Computed values

Substitutional Cl on the N site (ClN) in chalcopyrite-type CuPN2 (1/16 substitution) was studied in PBEsol, where its substitution energy equals 4.6 eV.